First-principles data

We ran r²SCAN on an O atom (neighbours Zn at 2.07 Å (which has 4 O), Zn at 2.07 Å (4 O), In at 2.09 Å (4 O), In at 2.21 Å (5 O); 2.73 Å from the defect) at an O vacancy (charge +2; the missing O was bonded to 2 In, 1 Ga and 1 Zn; nearest metals Zn at 1.9 Å, Ga at 2.0 Å, In at 2.3 Å, In at 3.1 Å and In at 3.6 Å) in amorphous InGaZnO4 of low density (5.24 g/cm³) (remark: not checked against measurements; a learned potential made the glass; includes a lasting rearrangement of the glass; without the cell's charged background, about 0.2 eV higher per unit of positive charge; with the core hole its sign may differ) and found that its initial-state ΔBE(O 1s) vs. the O mean in the defect-free film is 0.28 eV and its initial-state ΔBE(O 1s) vs. the same atom without the defect is 0.91 eV.

When tetrakis(dimethylamido)molybdenum adsorbed on methylated a-SiO2 (SiOCH model) with 2.8 Si-CH3 and 1.4 OH per nm² (simulation cell cross-section 1.45 nm²) is calculated with r²SCAN+rVV10 (remark: one patch of a glass that a learned potential made; the slab may have a lower form), the dipole moment change per cell upon adsorption (positive end outward = positive) is 0.41 e Å, the zero-point energy correction to the adsorption energy is 0.03 eV and the ΔS_ads (harmonic, 250 °C, 1 bar) is -202 J/(mol K).

We ran HSE06-D3(BJ)//r²SCAN+rVV10 on the reaction O-H* + Hf(NEtMe)4 → O-Hf(NEtMe)3* + HNEtMe (first ligand exchange) on silicon (100)-(2×1) surface passivated with one OH and one H per dimer, OH groups in a line on one side of the dimer row (periodic surface cell, 1.18 nm²) (remark: r2SCAN+rVV10 missed its lab check on barriers; no saddle was found; the barrier from the intact adsorbed state is unknown) and found that its effective energy barrier including the desorption step (largest climb from any state to any later state) is 0.58 eV.

We ran HSE06 on F_i in ferroelectric orthorhombic hafnium oxide (using elemental reference phases for the atomic chemical potentials) (remark: a lower state may be missing; not checked against measurements) and found that its formation energy with the Fermi level at midgap is -1.32 eV, its stable charge state q at midgap EF is -1 e, its ΔEf(q = +1) with the Fermi energy at the VBM is -1.74 eV and its ΔEf(q = -1) with the Fermi energy at the VBM is 1.72 eV.

We ran rev-vdW-DF2 on cyclo[C(CHC)CHCHCHCHCH] adsorbed on Ru(10-11) and found that its shortest interfacial C–Ru bond, adsorbate C to surface Ru is 2.07 Å and its length of the longest C-C bond within the adsorbed species is 1.47 Å.